Calculated properties

Formula; Space group; System; Method; Remark; Result
short-circuited Mo(110)/Hf₀.₅Zr₀.₅O₂(001)/Mo(110) capacitor with a polar Pca2_1 film; -; 8-cation-layer monodomain film, cation-ordered, sharp interfaces, bcc Mo electrodes strained to the film lattice, 1/2 excess F per terminal cation at the top interface, P referenced to cubic fluorite and directed toward the top electrode; RPBE on r2SCAN+rVV10 geometries; "not checked against measurements; includes any change in the interface's reconstruction"; energy change from the stoichiometric interface (relative to F2 at 0 K, uncorrected) -3.64 eV per F added
H–Si(100)(2×1) with one Si–H bond per dimer atom; -; "Si atom (in Cl2Si; bonded to 2 Cl, and to 2 Si of the surface) of reacted SiCl2 (inserted into a surface Si-Si bond), adsorbed at an areal density of 0.85/nm²"; PBEsol ΔSCF on r2SCAN+rVV10 geometries; "not checked against measurements; other products may be lower"; core-level Si 2p3/2 binding-energy shift (relative to Si bonded to 2 Cl in gaseous SiCl2) -3.55 eV
CClI₂ → CI₂ + Cl (gas phase); -; -; B2GP-PLYP-D3(BJ)//ωB97X-D3(BJ); not checked against measurements; bond dissociation energy at 0 K 3.11 eV
the reaction Mo(Cp)* + O* → Mo* + cyclo[CH(O)CHCHCHCH]* on Mo(110); -; -; rev-vdW-DF2; "the saddle has no imaginary mode on a rigid slab; the saddle is only one stage's, and another may be higher; a lower path, on which other bonds change too, may exist; the barrier may be far too high, as the path may not begin at the reactant's lowest pose; DFT didn't follow the whole path"; "Mo-C distance in the transition state (breaking bond) 3.05 Å; C-O distance in the transition state (forming bond) 1.50 Å; net Bader charge on the adsorbate in the transition state -1.68 e; zero-point correction to the forward barrier 0.05 eV"
CN adlayer on Al-terminated Al₃Ti(110); -; 1.4 nm² surface supercell; optB88-vdW//rev-vdW-DF2; "not checked against measurements; the surface itself rearranges"; "mean formation energy per adsorbate (2.9 per nm², against CH4(g), NH3(g) and H2(g)) 1.65 eV; mean formation energy per adsorbate (4.3 per nm², against CH4(g), NH3(g) and H2(g)) 1.66 eV"
amorphous InGaZnO₄ quenched at 3 K/ps; -; "O atom (bonded to 1 In, 1 Ga and 2 Zn; to 1 Ga and 2 Zn without the defect; 2.64 Å from the defect) at an O vacancy holding two H (charge 0; as two H on metals; the missing O was bonded to 3 Ga; nearest metals Ga at 1.6 Å, Ga at 2.1 Å, Ga at 2.8 Å, Ga at 2.9 Å and Zn at 3.3 Å)"; LAK on r2SCAN geometries; "such values missed their lab check; a learned potential made the glass; includes a lasting rearrangement of the glass"; quadrupole coupling C_Q of ¹⁷O 2.17 MHz
GeCl₂ on hydroxylated α-cristobalite SiO₂(101) with 4.9 Q3 silanols per nm²; -; adsorbed as the whole molecule, 0.61 per square nanometre; r2SCAN+rVV10; this method missed its lab check; adsorption energy (negative if bound) -0.94 eV
Al(CH3CH(CH2)CH3)(dmap) adsorbed on Al/Ni-terminated NiAl(110); -; dmap: 1-dimethylamino-2-propoxide; rev-vdW-DF2; -; "C-O bond length within the adsorbate 1.45 Å; Al-N bond length within the adsorbate 2.16 Å; longest C-N bond length within the adsorbate 1.49 Å"
reaction CoCp(CO)2(g) + 2 SiH3CH3(g) → CoSi2(s) + C2H4(g) + 5/2 C2H2(g) + 2 CO(g) + 4 H2(g); -; -; r2SCAN+rVV10//rev-vdW-DF2; this method missed its lab check, putting depositions too far uphill; "electronic reaction energy 7.67 eV; reaction free energy with each gas at 1 bar (200 °C) 2.93 eV; reaction free energy with each gas at 1 bar (300 °C) 2.07 eV; reaction free energy with each gas at 1 bar (400 °C) 1.21 eV"
ruthenium; No. 194; (0001) cleavage through a layer of substitutional Sc on Ru sites, 3.95 Sc atoms/nm² (1 per 4 primitive surface cells), charge-neutral supercell, cleaved between atomic layers 2.13 Å apart; r²SCAN; -; "rigid separation energy (at a rigid opening of 0.25 Å) 0.400 J/m²; rigid separation energy (at a rigid opening of 0.45 Å) 1.032 J/m²; rigid separation energy (at a rigid opening of 0.57 Å) 1.447 J/m²; rigid separation energy (at a rigid opening of 0.65 Å) 1.726 J/m²; rigid separation energy (at a rigid opening of 0.9 Å) 2.554 J/m²; rigid separation energy (at a rigid opening of 1.4 Å) 3.842 J/m²"
MoHCl₃ + H⁻ channel of DEA to gaseous MoH₂Cl₃; -; -; PBE0-D3(BJ)//ωB97X-D3(BJ); not checked against measurements; thermochemical threshold energy at 0 K 1.24 eV
N-doped amorphous In-Zn-O (one N_O, In:Zn = 1:5); -; charge +1, as N bonded to an O, with O bonded to Zn at 2.06 Å, Zn at 2.08 Å, In at 2.45 Å, and N bonded to Zn at 1.97 Å, Zn at 1.98 Å, Zn at 2.06 Å, In at 2.27 Å; r²SCAN; "a learned potential made the glass; the holes would rather be in the valence band"; "O-N bond length 1.561 Å; highest harmonic wavenumber of the defect's atoms, with the host held 716 cm-1; Bader charge of that O -0.87 e; Bader charge of that N -0.94 e"
t-zirconia; -; substitutional platinum on the zirconium site, optimal growth conditions for doping, Pt at 0 eV and Zr at -8.96 eV on a chemical-potential scale where the pure elements are 0; r2SCAN with HSE06 band edges; not checked against measurements; "formation energy with Fermi level at valence band top (charge -1) 5.48 eV; formation energy with Fermi level at valence band top (charge -2) 8.09 eV; formation energy with Fermi level at valence band top (charge -3) 12.66 eV; formation energy with Fermi level at valence band top (charge -4) 16.36 eV; formation energy with Fermi level in mid gap 1.87 eV"
amorphous phase of In-Ga-Zn-O with 3:1:1 cation stoichiometry; -; "O atom (bonded to 1 In, 1 Ga and 1 Zn; 3.06 Å from the defect) at an O vacancy (charge +2; the missing O was bonded to 2 In and 2 Zn; nearest metals Zn at 2.2 Å, Zn at 2.7 Å, In at 2.9 Å, Ga at 3.1 Å and Ga at 3.1 Å)"; HSE06 on r2SCAN geometries; "such values missed their lab check; a learned potential made the glass"; quadrupole coupling C_Q of ¹⁷O 4.92 MHz
the intermediate in the aqueous cleavage of the Ge-Ge bond of GeH2F-GeH3 (a cluster model of germanium) by HF; -; "3 further explicit waters, etchant at 1 mol/L, associative path; at this point: adduct"; ωB97M-V/SMD//B3LYP-D4; -; "Ge-Ge Wiberg bond order (bond to the leaving group) 0.97; intrinsic atomic orbital charge on the central Ge 0.74 e; intrinsic atomic orbital charge on the leaving Ge 0.25 e"
unsupported (111) nanosheet comprising 5 cationic layers of m-Hf₀.₅Zr₀.₅O₂ (P21/c); -; Hf and Zr occupying alternate planes, relaxed in-plane cell vectors, as-cleaved areas used, adsorbate-free; r2SCAN+rVV10; not checked against measurements; "surface energy (mean of both faces) 1.58 J/m²; energy relative to the bulk monoclinic (P21/c) phase 483.8 meV per cation; magnitude of the difference between its faces' vacuum levels 0.01 eV"